Computed values

* Mg₂SiGeO₆ [C2/m]: DFT (LDA) (remark: doubtful: it includes the strain energy of another functional's geometry) ΔH_mix relative to MgSiO₃ (Cmcm) and MgGeO₃ (Cmcm) 9.544 meV atom⁻¹